{"compound": "MoCoAl2", "space_group": "P4/mmm", "method": "MACE-MPA-0 (machine-learned potential)", "mean atomic volume [Å^3/atom]": 13}